monoclinic Mo$_8$O$_{23}$ in #13, (001) slab, terminated by a half-occupied layer of O over MoO, a half-occupied layer of O and 2 O, from the bulk band edges by HSE06 => electron affinity χ 6.2 eV
Ag$_2$ScInO$_4$ in #164, Sn$_{In}$ center, Δμ from equilibrium with the host's decomposition products by r2SCAN with HSE06 band edges => E$_{form}$ (E$_F$ at midgap) 0.19 eV
Cd$_2$GeSiP$_4$ in #82, Sb$_{Ge}$ center, at the allowed chemical potentials that minimize its formation energy by r2SCAN with HSE06 band edges => E$_{form}$ (E$_F$ at midgap) 1.23 eV
MnGaGe in #129, (100) slab, terminated by MnGaGe over MnGaGe by r²SCAN => surface energy γ 1.0 J m⁻²
monoclinic hafnium dioxide, Lu$_{Hf}$–N$_{O}$ center by HSE06 (remark: the host may rearrange around Lu_Hf–N_O(+4); N_O(+5) may not be converged) => binding energy E$_b$ ((Lu$_{Hf}$-N$_{O}$)$^{4+}$ formed from Lu$_{Hf}^{1-}$ + N$_{O}^{5+}$, > 0 is attractive) 1.33 eV
L12 TiRh$_3$, (110) slab, terminated by 2 Rh over TiRh by r²SCAN => work function Φ 4.4 eV
ordered Hf$_{0.5}$Zr$_{0.5}$O$_2$ in #7, Mg$_{Hf}$–V$_{O}$ center, alloy with ordered site occupancy by HSE06 => E(1−/0) - E$_{VBM}$ 4.43 eV, E$_{CBM}$ - E(1−/0) 1.15 eV, E(2−/1−) - E$_{VBM}$ 4.53 eV, E$_{CBM}$ - E(2−/1−) 1.05 eV, E(4−/2−) - E$_{VBM}$ 5.46 eV, E$_{CBM}$ - E(4−/2−) 0.12 eV
Sn3Te4 in R-3m, (0001) surface, ending in Te over Sn by r2SCAN+rVV10 => surface energy γ 0.2 J m⁻²